Calculated properties

Sc₅MgAl₄ in P4/mmm | r²SCAN | elongation of the equilibrium morphology 1 | flatness of the equilibrium crystal shape 1.18 | area fraction of the dominant facet family in the Wulff shape 43 % | ⟨γ⟩_Wulff 1.344 J m⁻² | E_f of a 5 nm nanoparticle -0.181 eV/atom | ECS sphericity 0.94
boron subphosphide in R-3m | r²SCAN+rVV10 | elongation of the equilibrium morphology 1.098 | flatness of the equilibrium crystal shape 1 | ⟨γ⟩_Wulff 2.93 J m⁻² | E_f of a 5 nm nanoparticle -0.116 eV/atom